C4H10N4O2 (P-1), at 1 GPa / r²SCAN+rVV10 (remark: doubtful: the cells may differ in a second way, such as a distortion that only some of them made, so their differences needn't come from the stated change) / average electron effective mass 1.71 m0
BaCa3Ge4O12 (Pm) / GGA-PBEsol / average electron effective mass 0.47 m0
C8H14O4 (P1), at 1.5 GPa / HSE06+D3(BJ) / average electron effective mass 5.45 m0
Hf2PtSe4Te2 (Cm) / MS-B86bl (remark: doubtful) / average electron effective mass 0.78 m0
C18H15IF3NO (P1) / r²SCAN+D3(BJ) (remark: doubtful) / average electron effective mass 2.32 m0
CaCo3SiGe3O12 (R-3) / LDA+U / average electron effective mass 0.39 m0
Pb2ScBiO6 (R-3), +0.75% strain applied along the [0001] axis / HSE / average electron effective mass 0.54 m0
C12H16ZnN2S8 (C2/m) / r²SCAN+D3(BJ) / average electron effective mass 1.71 m0
InAlO3 (R3c), -1.5% biaxial strain in the (0001) plane / HSE / average electron effective mass 0.32 m0
ZnSb2SeSCl2 (Cm) / AM05 / average electron effective mass 0.30 m0
CsAs4N3O6 (P6/mmm) / r²SCAN+D3(BJ) / average electron effective mass 0.43 m0
Sc4Se4TeS (C2/m) / r²SCAN+rVV10 (remark: doubtful) / average electron effective mass 0.65 m0